Simulation summary

formula & symmetry & system & method & remark & result \\
\hline
Ba4SeTe3 & Pmmm & neutral Ba vacancy (site 1 of 3), 32-atom cell & HSE & - & calculated largest energy gap near the Fermi level 2.072 eV; largest single-site spin moment (m_max) 0.267 μB \\
hexagonal AuCuGa₂O₄ (112̄0) surface & P6̄m2, no. 187 & d_slab = 4.5 Å & r2SCAN+D4 & - & VBM depth below vacuum 4.86 eV \\
Be2H4BNO3F2 & R3 & neutral B-on-Be antisite (site 1 of 2), 52-atom cell, from the pure elements & BEEF-vdW & doubtful: it includes the strain energy of another functional's geometry & defect formation enthalpy ΔHf 5.57 eV \\
hexagonal SrPdSb & P6̄m2, no. 187 & - & r2SCAN+D3(BJ)-ATM+SOC & doubtful: it includes the strain energy of another functional's geometry & heat of formation -1.02 eV/atom \\
rhombohedral AgNi₃PdSn & R3m, no. 160 & - & PBEsol+DMFT & - & max. long-lived d moment (PM state) 0.311 μB; largest instantaneous d-shell moment m_inst 1.007 μB; quasiparticle mass enhancement 2.108 \\
trigonal LiRuF₆ & P312, no. 149 & neutral Xe interstitial, 24-atom cell, μi = μi(pure element) & GGA-PBEsol & - & defect formation enthalpy ΔHf 4.25 eV \\
Ba2LaTaO6 & R-3 & Na substituting for Ta, 1 in 4 & HSE & doubtful: it includes the strain energy of another functional's geometry & ΔE_sub 15.30 eV \\
tetragonal Pd₇InSb₂ (100) surface & I4/mmm, no. 139 & d_slab = 8.0 Å & optB88-vdW & doubtful: it includes the strain energy of another functional's geometry & surface energy σ 1.19 J/m² \\